a Se vacancy near the interface of amorphous Al2O3 on monolayer WSe2, 1.6 Å into the monolayer WSe2 from interface 1, at a site bonded to 3 W | HSE06+D3(BJ) (remark: one site in one model; includes a wider rearrangement of the stack; this method missed its lab check) | frozen-geometry 0 → -1 transition level above the valence-band top of monolayer WSe2 1.52 eV | lattice relaxation energy following the vertical 0 → -1 transition 0.29 eV | frozen-geometry -1 → 0 transition level above the valence-band top of monolayer WSe2 0.94 eV | lattice relaxation energy following the vertical -1 → 0 transition 0.29 eV | offset ΔQ of the potential energy minima in the configuration coordinate diagram, 0/-1 3.6 amu^½ Å